First-principles data

ZrTiSe4 (space group P2/m), Na replacing Ti, 12.5% Na doping by DFT-LDA → mean density of states in a window of roughly ±0.4 eV centred on EF 0.277 states/eV per atom